DFT results

1. AlGa5N4P2 (P3, #143), neutral phosphorus vacancy (VP) (next to 4 Ga), 36 atoms per supercell, pure elements as reference: DFT-LDA (remark: doubtful: it includes the strain energy of another functional's geometry) defect formation energy 2.61 eV
2. ZrHf3S6Se2 (Pm, #6), neutral zirconium antisite on the hafnium site (ZrHf) (site 1 of 3), 24-atom simulation cell: r2SCAN+D3(BJ) average outward relaxation of the first-neighbor shell around the defect 0.018 angstrom, maximum host-atom displacement 0.023 angstrom
3. BaSb2Al2O7 (R32, #155): SevenNet-0 (machine-learned potential) V/N 17.8 Å3/atom
4. Zn2Cd2Se3Te (Pm, #6), neutral cadmium antisite on the tellurium site (CdTe) (next to 1 Cd and 3 Zn), 32 atoms per supercell, pure elements as reference: DFT (PBEsol) defect formation energy 2.90 eV
5. Zn2SiF8 (C2/m, #12), (100) surface, 8.7 Å thick: AM05 ionization potential 7.89 eV
6. In3Ca2 (Fdd2, #43), (100) surface, 5.4 Å thick: MS-PBEl work function Φ 3.29 eV
7. Y3Ni (Pnma), (100) surface, 10.2 Å film: DFT (PBEsol) E_surf 1.25 J m-2
8. SiC3O8 (C2, #5): r2SCAN meta-GGA ρ_calc 2.660 g/cc, mean nearest-neighbor separation 1.403 angstrom, cell parameter a 5.876 angstrom, cell length b 11.08 angstrom, cell parameter along the c axis 4.100 angstrom, lattice parameter β (conventional cell) 116.1 deg
9. Sn2AgSb (R-3m, #166), (11-20) surface, 6.3 Å thick: DFT-LDA (remark: doubtful: it includes the strain energy of another functional's geometry) E_surf 0.63 J m-2
10. pyrite-type SiN2, (001) surface, 4.4 Å thick: HSEsol calculated direct gap Eg,dir 4.400 eV
11. distrontium stannate (Fddd, #70): r2SCAN meta-GGA GH 29.40 GPa, Hill Young's modulus EH 78.38 GPa, Poisson's ratio (Hill) 0.333, aggregate compressional wave velocity VP 4.941 km/s, aggregate shear-wave velocity VS 2.473 km/s, Debye temperature from elastic constants 317.1 K
12. AmOCl (P4/nmm), neutral Li interstitial, 24-atom cell: DFT (PBEsol) total spin moment ms of the cell 49 μB, maximum spin magnetic moment on a single atom 5.412 μB
13. MgSc2O (R3m): DFT-LDA (remark: doubtful: it includes the strain energy of another functional's geometry) formation energy per atom -1.68 eV per atom
14. Ru4Ni3, (100) film, about 8 Å thick ({221} on the underlying cubic axes): DFT (PBEsol) cell parameter a 2.622 angstrom, cell length b 7.627 angstrom, mean nearest-neighbor separation 2.466 angstrom, geometric thickness (center to center of the outermost atoms) 7.622 angstrom
15. MgZnTe2 (Pna21), (010) surface, 13.3 Å film: PBEsol+U (remark: doubtful: it includes the strain energy of another functional's geometry) E_surf 0.31 J m-2
16. Na2CsP (Pmmn, #59), neutral hydrogen interstitial (H_i), 32 atoms per supercell, pure elements as reference: r2SCAN meta-GGA defect formation energy 0.55 eV
17. Sn2InPd2Au (P-3m1, #164): optPBE-vdW (remark: doubtful: it includes the strain energy of another functional's geometry) formation energy per atom -0.24 eV per atom
18. Ag2Ca3F8 (P2/m, #10), (100) surface, 13.3 Å thick: DFT-LDA calculated band-gap energy 1.83 eV
19. La2AsSb (P4/mmm, #123), (110) surface, 9.4 Å thick: r2SCAN+D3(BJ)-ATM conduction band minimum below the vacuum level 3.83 eV
20. In4Au3Sb2 (Immm, #71), (010) surface, 9.4 Å thick: r2SCAN meta-GGA density of electronic states g(E) within roughly 0.2 eV on either side of the Fermi level 0.341 states/eV per atom
21. Sn2PtLa (P21/m, #11), potassium replacing lanthanum (KLa) (15-fold site), substitution level 1/8: r2SCAN+SOC density of electronic states g(E) within roughly 0.4 eV on either side of the Fermi level 0.357 states/eV per atom
22. Pd2AgCo3Sb6 (R-3, #148): GAM density of electronic states g(E) within roughly 0.4 eV on either side of the Fermi level 0.675 states/eV per atom, mixing enthalpy with respect to P-3m1 CoPdSb2 and P-3m1 CoAgSb2 12.71 meV/atom
23. Ge3Si (R3m): r2SCAN meta-GGA cell parameter a 3.966 angstrom, cell parameter along the c axis 77.70 angstrom
24. TaMg2N3, thin (100)-oriented layer, film thickness ca. 10 Å, Miller–Bravais indices {11-20} in the hexagonal parent, Ca substitution at the outermost Mg positions: HSE06 hybrid DFT calculated band-gap energy 2.55 eV